Simulation summary

hexagonal ScO (space group No. 194); phonons alone in r2SCAN, at 300 K; electronic mean free path ℓ at room temperature calculated with r²SCAN: 4.8 nm
PaOs3B (space group P63/mmc), (10-10) surface; r2SCAN+rVV10; E_vac − EF: 4.47 eV
cubic La₃Cu₃Sb₄ (space group No. 220), temperature: 300, bands: hse06, carriers: electrons, doping: 19; r2SCAN's bands fitted to HSE06's (with spin-orbit coupling); energy gap Eg of the band structure used, at the HSE06+SOC level: 0.40 eV
orthorhombic Si₆P (space group No. 62); DFT-r2SCAN; V/N: 19.5 A^3/atom
SrZrO3 (space group Pnma), (001) surface; DFT-r2SCAN; surface energy: 1.31 J/m^2
monoclinic Si₃O₆I (space group No. 12), gap: G0W0, wavelength: 589, thickness: 500; r2SCAN with independent particles and G0W0's gap, at long wavelengths; long-wavelength refractive index (IPA): 1.47; Δn(ω→0) in the IPA: 0.088
monoclinic Li₅SiSb₄ (space group No. 12); DFT-r2SCAN; formation energy from the elements: -0.36 eV atom⁻¹
monoclinic AgNbO₃(0 0 1) surface (space group No. 12); DFT-r2SCAN; surface energy: 0.63 J/m^2